Task: estimate the r2SCAN+rVV10 result for the reaction Si-CH3 + H2S → Si-SH + CH4 of one molecule with one Si-CH3 bond in hydrogenated amorphous silicon carbide (SiC:H) with 42% H (modelled as Si40C44H60) (at one 1.89 Å bond picked as typical, with the attacked Si bonded to 4 C, and the leaving C to 3 H and 1 Si at angles of 111°, 111° and 112° to the bond, with the molecule beside it, before it reacts) (remark: the glass is a bond-switching model).
Answer: Bader charge of the attacked Si 2.74 e, Bader charge of the leaving C -0.74 e, Bader charge of the molecule's S 0.09 e and Bader charge of the transferred H -0.05 e

Task: estimate the r2SCAN+rVV10 result for the reaction Si-O + CH3OH → Si-OCH3 + H-O of one molecule with one Si-O bond in a-SiOC (9 at.% C, H-free, Si42C10O64 supercell) (reaction product at one 1.67 Å bond chosen for a low-energy saddle point, where the attacked Si had 4 O neighbours and the leaving O had 2 Si, its other bond lying at 133° to this one) (remark: the glass is a bond-switching model).
Answer: Bader charge of the attacked Si 3.26 e, Bader charge of the leaving O -1.48 e, Bader charge of the molecule's O -1.40 e and Bader charge of the transferred H 0.68 e

Task: estimate the r2SCAN+rVV10 result for the reaction Si-O + H2S → Si-SH + H-O of one molecule with one Si-O bond in Si22C22O33H66 model of organosilicate glass (SiCOH) with a methyl-to-silicon ratio of 1 (in the product formed at one typical bond 1.61 Å long, which had 3 O and 1 C around the attacked silicon and 2 Si around the outgoing oxygen at 149° to the bond) (remark: the glass is a bond-switching model).
Answer: Bader charge of the attacked Si 3.00 e, Bader charge of the leaving O -1.46 e, Bader charge of the molecule's S -0.68 e and Bader charge of the transferred H 0.61 e

Task: estimate the r2SCAN+rVV10 result for the reaction Si-O + HCl → Si-Cl + H-O of one molecule with one Si-O bond in a-SiO_x with x = 1.75 (simulation cell: Si40O70) (at one 1.62 Å bond picked as typical, with the attacked Si bonded to 3 O and 1 Si, and the leaving O to 2 Si at an angle of 156° to the bond, with the molecule beside it, before it reacts) (remark: the glass is a bond-switching model).
Answer: Bader charge of the attacked Si 2.39 e, Bader charge of the leaving O -1.63 e, Bader charge of the molecule's Cl -0.32 e and Bader charge of the transferred H 0.32 e

Q: What does r2SCAN+rVV10 give for the reaction Si-O + H2 → Si-H + H-O of one molecule with one Si-O bond in vitreous Si4O5N2 (at one 1.65 Å bond picked for a low transition state and for a low product, with the attacked Si bonded to 2 O and 2 N, and the leaving O to 2 Si at an angle of 91° to the bond, at the transition state) (remark: a learned potential made the glass; other bonds change too)?
A: The Bader charge of the attacked Si is 3.11 e, the Bader charge of the leaving O is -1.51 e, the Bader charge of the molecule's attacking H is -0.47 e and the Bader charge of the transferred H is 0.37 e.

Q: What does r2SCAN+rVV10 give for the reaction Si-N + HCl → Si-Cl + H-N of one molecule with one Si-N bond in silicon-rich hydrogenated amorphous silicon nitride (SiN:H) with 13% H (modelled as Si52N56H16) (at one 1.76 Å bond picked for a low product, with the attacked Si bonded to 1 H, 2 N and 1 Si, and the leaving N to 3 Si at angles of 119° and 125° to the bond, with the molecule beside it, before it reacts) (remark: the glass is a bond-switching model)?
A: The Bader charge of the attacked Si is 2.27 e, the Bader charge of the leaving N is -2.29 e, the Bader charge of the molecule's Cl is -0.39 e and the Bader charge of the transferred H is 0.34 e.

Q: What does r2SCAN+rVV10 give for the reaction Si-O + H2S → Si-SH + H-O of one molecule with one Si-O bond in porous carbon-doped oxide (SiCOH) with a methyl-to-silicon ratio of 2:3 (Si27C18O45H54 supercell) (pristine network, a typical 1.62 Å bond with the attacked Si bound to 3 O and 1 C and the departing O bound to 2 Si at 141° to the bond) (remark: the glass is a bond-switching model)?
A: The Bader charge of the attacked Si is 3.15 e and the Bader charge of the leaving O is -1.64 e.

Q: What does r2SCAN+rVV10 give for the reaction Si-N + HCl → Si-Cl + H-N of one molecule with one Si-N bond in vitreous Hf2Si2O5N2 (product end of the path, representative 1.72 Å Si–N bond, Si with 2 O and 2 N, departing N with 3 Si at 109° and 128° to the bond) (remark: a learned potential made the glass; other bonds change too; the attacked bond doesn't fully break)?
A: The Bader charge of the attacked Si is 3.11 e, the Bader charge of the leaving N is -2.09 e, the Bader charge of the molecule's Cl is -0.74 e and the Bader charge of the transferred H is 0.52 e.

Task: estimate the r2SCAN+rVV10 result for the reaction Si-O + HF → Si-F + H-O of one molecule with one Si-O bond in vitreous La2Si2O7 (a single Si–O bond of 1.61 Å picked for a low-lying TS, where the attacked Si has 4 O neighbours and the leaving O has 1 Si and 2 La, inclined at 121° and 125° to the bond, in the reacted structure) (remark: a learned potential made the glass; other bonds change too; the attacked bond doesn't fully break).
Answer: Bader charge of the attacked Si 3.23 e, Bader charge of the leaving O -1.45 e, Bader charge of the molecule's F -0.87 e and Bader charge of the transferred H 0.64 e

Q: What does r2SCAN+rVV10 give for the reaction Si-H + CH3OH → Si-OCH3 + H2 of one molecule with one Si-H bond in amorphous H12Si108 (a-Si:H, 10 at.% H) (at one 1.49 Å bond picked for a low product, with the attacked Si bonded to 1 H and 3 Si, and the leaving H to 1 Si, with the molecule beside it, before it reacts) (remark: a learned potential made the glass)?
A: The Bader charge of the attacked Si is 0.66 e, the Bader charge of the leaving H is -0.63 e, the Bader charge of the molecule's O is -1.18 e and the Bader charge of the transferred H is 0.59 e.

Task: estimate the r2SCAN+rVV10 result for the reaction Si-O + H2S → Si-SH + H-O of one molecule with one Si-O bond in vitreous Si2N2O (pre-reaction complex at one representative 1.61 Å Si–O bond, attacked Si coordinated by 1 O and 3 N, leaving O by 2 Si, Si–O–Si angle 163°) (remark: a learned potential made the glass; other bonds change too).
Answer: Bader charge of the attacked Si 3.11 e, Bader charge of the leaving O -1.64 e, Bader charge of the molecule's S -0.09 e and Bader charge of the transferred H 0.01 e

Q: What does r2SCAN+rVV10 give for the reaction Si-O + HCl → Si-Cl + H-O of one molecule with one Si-O bond in BPSG (Si28B6P4O75 model, Si:B:P = 14:3:2) (at one 1.6 Å bond picked for a low product, with the attacked Si bonded to 4 O, and the leaving O to 1 B and 1 Si at an angle of 140° to the bond, before the molecule comes) (remark: the glass is a bond-switching model)?
A: The Bader charge of the attacked Si is 3.28 e and the Bader charge of the leaving O is -1.62 e.

Q: What does r2SCAN+rVV10 give for the reaction Si-H + H2 → Si-H + H2 of one molecule with one Si-H bond in a-SiCN:H (21 at.% H, Si46N32C26H28) (at one 1.46 Å bond picked for a low product, with the attacked Si bonded to 1 H, 2 N and 1 C, and the leaving H to 1 Si, in the product) (remark: the glass is a bond-switching model)?
A: The Bader charge of the attacked Si is 2.92 e and the Bader charge of the molecule's attacking H is -0.67 e.

Q: What does r2SCAN+rVV10 give for the reaction Si-O + H2 → Si-H + H-O of one molecule with one Si-O bond in borosilicate glass with a 4:15 molar ratio of boron to silicon (model composition Si30B8O72) (one typical site, d(Si–O) = 1.63 Å, ∠Si–O–Si = 126°, attacked Si coordination 4 O, leaving O coordination 2 Si, molecule not yet present) (remark: the glass is a bond-switching model)?
A: The Bader charge of the attacked Si is 3.26 e and the Bader charge of the leaving O is -1.63 e.

Task: estimate the r2SCAN+rVV10 result for the reaction Si-O + CH3OH → Si-OCH3 + H-O of one molecule with one Si-O bond in phosphosilicate glass with one P to eight Si (modelled as Si32P4O74) (at one 1.62 Å bond picked as typical, with the attacked Si bonded to 4 O, and the leaving O to 2 Si at an angle of 131° to the bond, with the molecule beside it, before it reacts) (remark: the glass is a bond-switching model).
Answer: Bader charge of the attacked Si 3.26 e, Bader charge of the leaving O -1.62 e, Bader charge of the molecule's O -1.23 e and Bader charge of the transferred H 0.66 e

Q: What does r2SCAN+rVV10 give for the reaction Si-C + HCl → Si-Cl + H-C of one molecule with one Si-C bond in a-SiOCN containing 11 at.% H (Si40O40N18C10H14 cell) (product state of a bond of 2.02 Å taken as typical, attacked Si having 2 O and 2 C neighbours, leaving C having 4 Si neighbours at 100°, 110° and 122° from the bond) (remark: the glass is a bond-switching model; other bonds change too)?
A: The Bader charge of the attacked Si is 3.11 e, the Bader charge of the leaving C is -2.20 e, the Bader charge of the molecule's Cl is -0.76 e and the Bader charge of the transferred H is 0.07 e.